Computed values

elementary step CH3NH2* → CH3NH* + H* on β-Mo2N(001) (Mo/N termination)
functional: optB88-vdW//rev-vdW-DF2
remark: not checked against measurements
reaction energy (each species adsorbed separately): -0.15 eV

dissociation of adsorbed MoF5 into adsorbed MoF4 and F on Mo(321)
functional: rev-vdW-DF2
remark: this method puts whole depositions too far uphill
reaction energy (each species adsorbed separately): -1.45 eV

H2O(ad) + Cl(ad) → HCl(ad) + OH(ad) on TiSi2(021) (C49 phase, Si termination, a < c < b)
functional: RPBE//rev-vdW-DF2
remark: not checked against measurements
reaction energy (each species adsorbed separately): 0.13 eV

amorphous SiO2 with 4.1 OH per nm², reaction Ru(tmm)(CO)3 → Ru(tmm)(CO)2* + CO (Ru(tmm)(CO)3 = tricarbonyl(trimethylenemethane)ruthenium) at a full inhibitor layer of trimethoxy(phenyl)silane (bound by SiPh(OMe)3 + H* → SiC8H11O2* + CH4O; 2.1 per nm²), less one molecule per cell,, 1.45 nm² cell
functional: HSE06-D3(BJ)//r2SCAN+rVV10
remark: not checked against measurements; one patch of a glass that a learned potential made; the reference layer relaxed to a lower form; the slab has a lower form
reaction energy (from the separated reactants to the adsorbed products): 0.55 eV
reaction energy (from the separated reactants to the separated products): 0.68 eV

reaction W(N(CH3)2)* → W(CH3NCH2)* + H* on W(110)
functional: RPBE//rev-vdW-DF2
remark: this method puts whole depositions too far uphill
reaction energy (each species adsorbed separately): -0.56 eV

amorphous ZrO2, reaction Zr-O + H2 → Zr-H + H-O of one molecule with one Zr-O bond, at one 2.01 Å bond picked for a low transition state, with the attacked Zr bonded to 7 O, and the leaving O to 2 Zr at an angle of 150° to the bond
functional: r2SCAN+rVV10
remark: this method missed its lab check on reaction energies; a learned potential made the glass; other bonds change too; the search is unsure in glasses with a metal; the attacked bond doesn't fully break
reaction energy (from the free gas and the empty glass, negative if favourable): 0.42 eV

bare TiN(100), reaction [C5H7O2]* + HfCl4 → Cl* + [C5H7O2]HfCl3* at a full inhibitor layer of acetylacetone (enol) (bound by Hacac → C5H7O2* + ½ H2; 3.4 per nm²), less one molecule per cell,, 1.78 nm² cell
functional: r2SCAN+rVV10
remark: not checked against measurements; in the adsorbed product the ligand only bridges to the surface
reaction energy (from the separated reactants to the adsorbed products): -1.63 eV

cleavage reaction N2H4(a) → 2 NH2(a) on the NH-covered Rh(111) facet (7.9 NH per square nanometre), 1.01 nm² cell
functional: optB88-vdW//rev-vdW-DF2
remark: not checked against measurements; the layer rearranges into a higher form than its reference, and a lower one may exist
reaction energy (each species adsorbed separately): -0.23 eV

amorphous Ta2O5 with 4.7 OH per nm², reaction [C4H9S]* + HfCl4 → Cl* + [C4H9S]HfCl3 at a full inhibitor layer of butanethiol (bound by BuSH + OH* → C4H9S* + H2O; 3.1 per nm²), 1.27 nm² cell
functional: HSE06-D3(BJ)//r2SCAN+rVV10
remark: not checked against measurements; one patch of a glass that a learned potential made; the slab has a lower form
reaction energy (from the separated reactants to the separated products): 0.88 eV

dissociation of adsorbed CH3CH(CH3)CH2CH(CH3)CH3 into adsorbed CH3CH(CH3)CH2C(CH3)CH3 and H on Ru(10-11)
functional: optB88-vdW//rev-vdW-DF2
remark: not checked against measurements
reaction energy (each species adsorbed separately): 0.03 eV

the reaction SiHCl3* → SiHCl2* + Cl* on Ni/Si-terminated NiSi(111) precovered with 2.6 Si per nm², 1.16 nm² cell
functional: RPBE//rev-vdW-DF2
remark: not checked against measurements
reaction energy (each species adsorbed separately): -0.73 eV

H-covered AlN(0001)-2×2 with N adatoms, reaction H* + H* → H2(g) (recombinative desorption) at an adatom and the nearest rest atom (N-H and Al-H), 1.00 nm² cell
functional: HSE06-D3(BJ)//r2SCAN+rVV10
remark: not checked against measurements
reaction energy (to the separated products): 3.02 eV
reaction energy (to the adsorbed products, before desorption): 2.81 eV
desorption energy of the gaseous product: 0.21 eV

acetylacetonate release SiH3OC(CH3)(CHC(CH3)(O))* → acac* + SiH3* on mixed Co/Si-terminated CoSi(100), acac: acetylacetonate
functional: rev-vdW-DF2
remark: not checked against measurements; a lower, chelated state may have been missed
reaction energy (each species adsorbed separately): 0.14 eV

a-Al2O3 slab with 7.2 surface OH per nm², reaction GeH4 → GeH3* + H*, 1.11 nm² cell
functional: rev-vdW-DF2//r2SCAN+rVV10
remark: not checked against measurements; one patch of a glass that a learned potential made; the slab has a lower form
reaction energy (from the separated reactants to the adsorbed products): 0.74 eV

dissociation Al(C2H5)2(acac)* → Al(C2H5)2* + acac* on the Al/Ni-terminated NiAl(110) surface, acac: acetylacetonate
functional: r2SCAN+rVV10//rev-vdW-DF2
remark: this method puts whole depositions too far uphill
reaction energy (each species adsorbed separately): 0.59 eV

H-elimination step cyclo[CCCH2CH2CCHCH2CH]* → cyclo[CCCH2CH2CCCH2CH]* + H* on an Ir(111) slab
functional: r2SCAN+rVV10//rev-vdW-DF2
remark: not checked against measurements
reaction energy (each species adsorbed separately): -0.18 eV

the reaction Ti(CH3CH(CH2)CH3)F3* → Ti(CH3C(CH2)CH3)F3* + H* on Al-terminated Al3Ti(110)
functional: rev-vdW-DF2
remark: this method puts whole depositions too far uphill
reaction energy (each species adsorbed separately): 0.47 eV

otherwise H-covered Si(001)-2×1 with unrebonded SB steps, reaction SiH2Cl* + H* → SiH2* + HCl(g) (elimination from an adsorbed fragment; the group's Cl leaves with the other site's H) at two neighbouring atoms of a step's edge (Si-SiH2Cl and Si-H), 4.73 nm² cell
functional: HSE06-D3(BJ)//r2SCAN+rVV10 with a ωB97M-V cluster correction
remark: not checked against measurements; the path's product lies well above the lowest
reaction energy (to the separated products): 3.65 eV
reaction energy (to the adsorbed products, before desorption): 3.27 eV
desorption energy of the gaseous product: 0.38 eV

reaction RuF* → Ru* + F* on Ru/Si-terminated CsCl-type RuSi(110)
functional: optB88-vdW//rev-vdW-DF2
remark: this method puts whole depositions too far uphill
reaction energy (each species adsorbed separately): 0.02 eV

dissociation of adsorbed CH3C(CH3)O into adsorbed CH3C(CH2)O and H on Cu(111)
functional: rev-vdW-DF2
remark: not checked against measurements
reaction energy (each species adsorbed separately): 0.29 eV

decomposition SiH3F* → SiH3* + F* over Ni-terminated δ-Ni2Si(100), indexed with b < a < c
functional: optB88-vdW//rev-vdW-DF2
remark: not checked against measurements
reaction energy (each species adsorbed separately): 0.26 eV

the reaction Ni(dmap)2* → Ni(CH3N(CH3)CH2C(CH3)O)(dmap)* + H* on Si-terminated NiSi2(111), dmap: 1-dimethylamino-2-propoxide
functional: r2SCAN+rVV10//rev-vdW-DF2
remark: this method puts whole depositions too far uphill
reaction energy (each species adsorbed separately): -1.64 eV

CH3CC(ads) → CH2CC(ads) + H(ads) on Si-terminated CoSi2(111)
functional: RPBE//rev-vdW-DF2
remark: not checked against measurements
reaction energy (each species adsorbed separately): 0.52 eV

non-crystalline MgAl2O4, reaction Al-O + H2O → Al-OH + H-O of one molecule with one Al-O bond, at one 1.84 Å bond picked for a low transition state, with the attacked Al bonded to 5 O, and the leaving O to 2 Al and 1 Mg at angles of 94° and 141° to the bond
functional: r2SCAN on r2SCAN+rVV10 geometries
remark: the same calculation in r2SCAN+rVV10 missed its lab check on reaction energies; a learned potential made the glass; other bonds change too; the search is unsure in glasses with a metal
reaction energy (from the free gas and the empty glass, negative if favourable): -0.46 eV